Simulation summary

rhombohedral hafnium indium nitride (Hf2In2N) (#166) was studied in AM05, where its volume per atom equals 18.2 Å3/atom.